Calculated properties

1. pristine Cu2O (111) facet, surface Cu atom (bonded to O; 1.0 Å below the adsorbate-free surface's top heavy atom; one of 3 alike) beside reacted SiH2(NHtBu)2 (split into C8H21N2Si (on Cu and O) and OH (with O from the slab, with no bond to the surface)), adsorbate coverage of 0.81 per nm²: r2SCAN+rVV10 (remark: another termination may be more stable; the surface is metastable, as it has a lower form; includes a rearrangement of the slab; other products may be lower) r(Cu-O) 1.91 angstrom